Calculated properties

crystal & functional & remark & shortest Ti-Si distance (adsorbate Ti, surface Si) [Å] & shortest Ti-Ti bond length at the adsorbate/surface interface [Å] & shortest C-Si distance (adsorbate C, surface Si) [Å] & length of the Ti–C bond in the adsorbed state [Å] & maximum C-H bond length within the adsorbate [Å] \\
\hline
Ti(CH$_{3}$)$_{2}$ adsorbate on (021)-oriented C49 TiSi$_{2}$ terminated by its Si plane (lattice constants a < c < b) & rev-vdW-DF2 & a bond is so stretched that an adsorbate may be little more than its pieces & 2.53 & 2.75 & 1.96 & 2.26 & 1.13 \\